DFT results

GaAs (space group F-43m, No. 216) (in tension along [111], other stresses relaxed) was studied in PBEsol (remark: the same calculation in r2SCAN missed its lab check), where its ideal tensile strength (first peak of the true stress) equals 12.9 GPa.